First-principles data

With r2SCAN+rVV10, we obtain for the reaction O-H* + Ru(EtCp)2 → O-Ru(EtCp)* + EtCpH (Ru(EtCp)2 = bis(ethylcyclopentadienyl)ruthenium) at a full inhibitor layer of bis(dimethylamino)dimethylsilane (bound by SiMe2(NMe2)2 + H* → SiC4H12N* + C2H7N; 1.9 per nm²), less one molecule per cell, on amorphous-like RuO2 layer on Ru(0001) with 3.8 surface OH per nm² (modelling Ru's native oxide) (1.57 nm² cell) (remark: one patch of a glass that a learned potential made) a QTAIM charge of the reacting H atom at the transition state of 0.42 e, a QTAIM charge of the reacting Ru atom at the transition state of 0.91 e and a QTAIM charge of the reacting C atom at the transition state of -0.21 e.
Calculations on the reaction [C5H14NSi]* + CoCp2 → C5H5* + [C5H14NSi]Co(C5H5)* (CoCp2 = bis(cyclopentadienyl)cobalt) at a full inhibitor layer of (dimethylamino)trimethylsilane (bound by SiMe3(NMe2) → SiC5H14N* + ½ H2; 1.9 per nm²) on clean (0001) surface of ruthenium (1.57 nm² cell) with r2SCAN+rVV10 (remark: not checked against measurements; from a constrained structure, not a true saddle; its electronic state is in doubt) yield a transition-state energy relative to the separated reactants of 3.11 eV and an activation energy from the adsorbed state of 3.74 eV.
Calculations on MoF6 adsorbed on hydroxylated rutile SnO2(110), with 4.7 terminal OH and 4.7 bridging OH per nm² (1.29 nm² cell) with r2SCAN+rVV10 (remark: includes a surface proton's move; sensitive to the slab's thickness) yield a nearest-neighbour distance from the molecule's Mo to surface O of 1.78 Å, a nearest-neighbour distance from the molecule's F to surface H of 1.38 Å, a largest relative Mo–F bond length change (elongation) in the adsorbed molecule of 9 % and a net charge of the adsorbed molecule by Bader charge analysis of -0.59 e.
Calculations on the reaction Hf(NMe2)4 → Hf(NMe2)3* + NMe2* (Hf(NMe2)4 = tetrakis(dimethylamido)hafnium) at a full inhibitor layer of ethanol (bound by EtOH → C2H5O* + ½ H2; 7.8 per nm²), less one molecule per cell, on bare cubic TaN(100), distorted (1.54 nm² cell) with r2SCAN+rVV10 (remark: not checked against measurements; a structure isn't fully relaxed; from a constrained structure, not a true saddle; the ideal slab's distortion is peculiar to this cell; the inhibitors move aside, over an unknown barrier) yield a transition-state energy relative to the separated reactants of 3.14 eV and a transition-state energy difference between the inhibited and uninhibited surfaces (inhibited − uninhibited, each at its best site) of 6.47 eV.
Calculations on the reaction Ru(cymene)(chd) → Ru(chd)* + cymene* (Ru(cymene)(chd) = (1,3-cyclohexadiene)(p-cymene)ruthenium) on clean (110) surface of molybdenum (1.12 nm² cell) with rev-vdW-DF2//r2SCAN+rVV10 (remark: r2SCAN+rVV10 missed its lab check on barriers; a higher saddle may lie on the way; crowded by its periodic images; the adsorbed molecule has a nearly broken bond) yield an activation energy from the adsorbed state of 2.49 eV.
With transition-state theory on rev-vdW-DF2//r2SCAN+rVV10, we obtain for the reaction [C6H5O]* + HfCl4 → Cl* + [C6H5O]HfCl3 at a full inhibitor layer of phenol (bound by phenol → C6H5O* + H*; 1.7 per nm²) on amorphous Si3N4 with 4.3×10¹⁴ cm⁻² NH2 and 4.3×10¹⁴ cm⁻² NH (1.16 nm² cell, gas at 10 Pa) (remark: not checked against measurements; its edge-sharing tetrahedra may be unusually reactive; one patch of a glass that a learned potential made; the slab has a lower form; with estimated vibrations) a log10 k_fwd (k_fwd in s⁻¹, adsorbed reactant) at 250 °C of -6.0.
Calculations on tricarbonyl(cycloheptatriene)molybdenum adsorbed on a full inhibitor layer of bis(dimethylamino)dimethylsilane (bound by SiMe2(NMe2)2 → SiC4H12N* + C2H6N*; 1.1 per nm²), less one molecule per cell, on bare (100) face of TiN (1.78 nm² cell, gas at 10 Pa) with transition-state theory on optB88-vdW//r2SCAN+rVV10 (remark: not checked against measurements; with estimated vibrations) yield a log10 θ_mol,eq (fractional, non-reactive) at 250 °C of 0.0.
With transition-state theory on optB88-vdW//r2SCAN+rVV10, we obtain for the reaction Ru(C6H6)(chd·H)* + H2 → RuH(C6H6)(chd·H)* + H* (with that H on an atom that held the fragment) on amorphous HfO2 with 6.7 OH per nm², carrying the product of O-H* + Ru(C6H6)(chd) → O-Ru(C6H6)(chd·H)* (1.19 nm² cell, gas at 10 Pa) (remark: not checked against measurements; a barrierless path may exist; a lower path may exist; one patch of a glass that a learned potential made; the product can fall back, so it assumes a further step that takes 1 s; with estimated vibrations) a log10 of the site-normalized net reaction rate in s⁻¹ at 150 °C, with competing channels neglected of -18.2, a log10 of the site-normalized net reaction rate in s⁻¹ at 250 °C, with competing channels neglected of -16.7, a log10 of the site-normalized net reaction rate in s⁻¹ at 350 °C, with competing channels neglected of -15.8 and a log10 of the site-normalized net reaction rate in s⁻¹ at 450 °C, with competing channels neglected of -15.1.